According to B3PW91, alpha-lead monoxide has a calculated energy gap of 2.3 eV. Measurements on PbO (P4/nmm) find a band gap of 1.9 eV (tetragonal, indirect).